Calculated properties

triclinic Sr3Ga4O9 [P-1, No. 2], temperature: 600 K; r²SCAN; upper cut-off frequency enclosing 50% of the integrated spectral thermal conductivity κ(ω) for 100 nm grains: 46 cm^-1; upper cut-off frequency enclosing 90% of the integrated spectral thermal conductivity κ(ω) for 100 nm grains: 208 cm^-1
WMo3Te2Se6 [P3m1], at 600 K; r2SCAN+rVV10; upper cut-off frequency enclosing 50% of the integrated spectral thermal conductivity κ(ω) for 100 nm grains: 77 cm^-1; upper cut-off frequency enclosing 90% of the integrated spectral thermal conductivity κ(ω) for 100 nm grains: 127 cm^-1
rhombohedral Mg3Ni3MnO8 [R-3m, No. 166], temperature: 300 K; r2SCAN+U; upper cut-off frequency enclosing 50% of the integrated spectral thermal conductivity κ(ω) for 100 nm grains: 124 cm^-1; upper cut-off frequency enclosing 90% of the integrated spectral thermal conductivity κ(ω) for 100 nm grains: 337 cm^-1
orthorhombic Rb5Au3O2 [Pbam, No. 55], temperature: 300 K; r2SCAN+rVV10; upper cut-off frequency enclosing 50% of the integrated spectral thermal conductivity κ(ω) for 100 nm grains: 42 cm^-1; upper cut-off frequency enclosing 90% of the integrated spectral thermal conductivity κ(ω) for 100 nm grains: 132 cm^-1
NaBa3TaS6 [R-3c], at 600 K; r2SCAN+rVV10; upper cut-off frequency enclosing 50% of the integrated spectral thermal conductivity κ(ω) for 100 nm grains: 39 cm^-1; upper cut-off frequency enclosing 90% of the integrated spectral thermal conductivity κ(ω) for 100 nm grains: 103 cm^-1
tetragonal MgInCrO4 [P4122, No. 91], temperature: 300 K; r2SCAN+U; upper cut-off frequency enclosing 50% of the integrated spectral thermal conductivity κ(ω) for 100 nm grains: 84 cm^-1; upper cut-off frequency enclosing 90% of the integrated spectral thermal conductivity κ(ω) for 100 nm grains: 221 cm^-1
monoclinic Sr2GaSiP [P21/m, No. 11], temperature: 300 K; r2SCAN+rVV10; upper cut-off frequency enclosing 50% of the integrated spectral thermal conductivity κ(ω) for 100 nm grains: 66 cm^-1; upper cut-off frequency enclosing 90% of the integrated spectral thermal conductivity κ(ω) for 100 nm grains: 123 cm^-1
monoclinic SnGe2As3 [C2/m, No. 12], temperature: 600 K; r2SCAN+rVV10; upper cut-off frequency enclosing 50% of the integrated spectral thermal conductivity κ(ω) for 100 nm grains: 54 cm^-1; upper cut-off frequency enclosing 90% of the integrated spectral thermal conductivity κ(ω) for 100 nm grains: 101 cm^-1
tetragonal SrCaGa2N2 [P4mm, No. 99], temperature: 300 K; r²SCAN; upper cut-off frequency enclosing 50% of the integrated spectral thermal conductivity κ(ω) for 100 nm grains: 96 cm^-1; upper cut-off frequency enclosing 90% of the integrated spectral thermal conductivity κ(ω) for 100 nm grains: 346 cm^-1
RbFe2F6 [Pnma], at 300 K; r2SCAN+U; upper cut-off frequency enclosing 50% of the integrated spectral thermal conductivity κ(ω) for 100 nm grains: 47 cm^-1; upper cut-off frequency enclosing 90% of the integrated spectral thermal conductivity κ(ω) for 100 nm grains: 359 cm^-1
orthorhombic MgCoPdO4 [Imma, No. 74], temperature: 600 K; r2SCAN+U; upper cut-off frequency enclosing 50% of the integrated spectral thermal conductivity κ(ω) for 100 nm grains: 92 cm^-1; upper cut-off frequency enclosing 90% of the integrated spectral thermal conductivity κ(ω) for 100 nm grains: 238 cm^-1
monoclinic AuSbTe [C2/c, No. 15], temperature: 600 K; r2SCAN+rVV10; upper cut-off frequency enclosing 50% of the integrated spectral thermal conductivity κ(ω) for 100 nm grains: 33 cm^-1; upper cut-off frequency enclosing 90% of the integrated spectral thermal conductivity κ(ω) for 100 nm grains: 59 cm^-1
monoclinic SbAsP2 [Cm, No. 8], temperature: 600 K; r2SCAN+rVV10; upper cut-off frequency enclosing 50% of the integrated spectral thermal conductivity κ(ω) for 100 nm grains: 58 cm^-1; upper cut-off frequency enclosing 90% of the integrated spectral thermal conductivity κ(ω) for 100 nm grains: 132 cm^-1
monoclinic RbCr3S5 [C2/m, No. 12], temperature: 600 K; r²SCAN; upper cut-off frequency enclosing 50% of the integrated spectral thermal conductivity κ(ω) for 100 nm grains: 105 cm^-1; upper cut-off frequency enclosing 90% of the integrated spectral thermal conductivity κ(ω) for 100 nm grains: 197 cm^-1
tetragonal BaSr4Au2O8 [I4/mmm, No. 139], temperature: 300 K; r²SCAN; upper cut-off frequency enclosing 50% of the integrated spectral thermal conductivity κ(ω) for 100 nm grains: 65 cm^-1; upper cut-off frequency enclosing 90% of the integrated spectral thermal conductivity κ(ω) for 100 nm grains: 257 cm^-1
monoclinic SrCaN2 [C2/m, No. 12], temperature: 300 K; r²SCAN; upper cut-off frequency enclosing 50% of the integrated spectral thermal conductivity κ(ω) for 100 nm grains: 82 cm^-1; upper cut-off frequency enclosing 90% of the integrated spectral thermal conductivity κ(ω) for 100 nm grains: 226 cm^-1
BiCoSbO6 [P42nm], at 300 K; r2SCAN+U; upper cut-off frequency enclosing 50% of the integrated spectral thermal conductivity κ(ω) for 100 nm grains: 87 cm^-1; upper cut-off frequency enclosing 90% of the integrated spectral thermal conductivity κ(ω) for 100 nm grains: 207 cm^-1
tetragonal MgPtTeO6 [P42nm, No. 102], temperature: 300 K; r²SCAN; upper cut-off frequency enclosing 50% of the integrated spectral thermal conductivity κ(ω) for 100 nm grains: 109 cm^-1; upper cut-off frequency enclosing 90% of the integrated spectral thermal conductivity κ(ω) for 100 nm grains: 216 cm^-1
spinel ZnCr2Se4, temperature: 600 K; r²SCAN; upper cut-off frequency enclosing 50% of the integrated spectral thermal conductivity κ(ω) for 100 nm grains: 61 cm^-1; upper cut-off frequency enclosing 90% of the integrated spectral thermal conductivity κ(ω) for 100 nm grains: 136 cm^-1
hexagonal KZn4SbO7 [P63mc, No. 186], temperature: 300 K; r²SCAN; upper cut-off frequency enclosing 50% of the integrated spectral thermal conductivity κ(ω) for 100 nm grains: 69 cm^-1; upper cut-off frequency enclosing 90% of the integrated spectral thermal conductivity κ(ω) for 100 nm grains: 162 cm^-1
Ca2AlTiSi2O9F [P1], at 600 K; r²SCAN; upper cut-off frequency enclosing 50% of the integrated spectral thermal conductivity κ(ω) for 100 nm grains: 135 cm^-1; upper cut-off frequency enclosing 90% of the integrated spectral thermal conductivity κ(ω) for 100 nm grains: 418 cm^-1
rhombohedral CdInAsS [R3m, No. 160], temperature: 300 K; r2SCAN+rVV10; upper cut-off frequency enclosing 50% of the integrated spectral thermal conductivity κ(ω) for 100 nm grains: 49 cm^-1; upper cut-off frequency enclosing 90% of the integrated spectral thermal conductivity κ(ω) for 100 nm grains: 106 cm^-1
rhombohedral KScS2 [R-3m, No. 166], temperature: 600 K; r²SCAN; upper cut-off frequency enclosing 50% of the integrated spectral thermal conductivity κ(ω) for 100 nm grains: 106 cm^-1; upper cut-off frequency enclosing 90% of the integrated spectral thermal conductivity κ(ω) for 100 nm grains: 245 cm^-1
tetragonal Tl2PdCl4 [P4/mmm, No. 123], temperature: 300 K; r2SCAN+rVV10; upper cut-off frequency enclosing 50% of the integrated spectral thermal conductivity κ(ω) for 100 nm grains: 26 cm^-1; upper cut-off frequency enclosing 90% of the integrated spectral thermal conductivity κ(ω) for 100 nm grains: 95 cm^-1
orthorhombic MgHgTe2 [Pmn21, No. 31], temperature: 300 K; r2SCAN+rVV10; upper cut-off frequency enclosing 50% of the integrated spectral thermal conductivity κ(ω) for 100 nm grains: 39 cm^-1; upper cut-off frequency enclosing 90% of the integrated spectral thermal conductivity κ(ω) for 100 nm grains: 78 cm^-1
pyrite-type MgSe2, temperature: 300 K; r²SCAN; upper cut-off frequency enclosing 50% of the integrated spectral thermal conductivity κ(ω) for 100 nm grains: 73 cm^-1; upper cut-off frequency enclosing 90% of the integrated spectral thermal conductivity κ(ω) for 100 nm grains: 115 cm^-1
monoclinic K2MgZr2Se6 [C2/m, No. 12], temperature: 300 K; r2SCAN+rVV10; upper cut-off frequency enclosing 50% of the integrated spectral thermal conductivity κ(ω) for 100 nm grains: 50 cm^-1; upper cut-off frequency enclosing 90% of the integrated spectral thermal conductivity κ(ω) for 100 nm grains: 138 cm^-1
orthorhombic AgCrHfS4 [Imma, No. 74], temperature: 300 K; r²SCAN; upper cut-off frequency enclosing 50% of the integrated spectral thermal conductivity κ(ω) for 100 nm grains: 47 cm^-1; upper cut-off frequency enclosing 90% of the integrated spectral thermal conductivity κ(ω) for 100 nm grains: 192 cm^-1
ullmannite-type BiIrTe, temperature: 300 K; r²SCAN; upper cut-off frequency enclosing 50% of the integrated spectral thermal conductivity κ(ω) for 100 nm grains: 64 cm^-1; upper cut-off frequency enclosing 90% of the integrated spectral thermal conductivity κ(ω) for 100 nm grains: 121 cm^-1
orthorhombic BaLu2S4 [Pnma, No. 62], temperature: 300 K; r²SCAN; upper cut-off frequency enclosing 50% of the integrated spectral thermal conductivity κ(ω) for 100 nm grains: 57 cm^-1; upper cut-off frequency enclosing 90% of the integrated spectral thermal conductivity κ(ω) for 100 nm grains: 111 cm^-1
Y6TeO12 [R-3], at 600 K; r²SCAN; upper cut-off frequency enclosing 50% of the integrated spectral thermal conductivity κ(ω) for 100 nm grains: 79 cm^-1; upper cut-off frequency enclosing 90% of the integrated spectral thermal conductivity κ(ω) for 100 nm grains: 234 cm^-1
orthorhombic NdCrS3 [Pnma, No. 62], temperature: 600 K; r²SCAN; upper cut-off frequency enclosing 50% of the integrated spectral thermal conductivity κ(ω) for 100 nm grains: 74 cm^-1; upper cut-off frequency enclosing 90% of the integrated spectral thermal conductivity κ(ω) for 100 nm grains: 198 cm^-1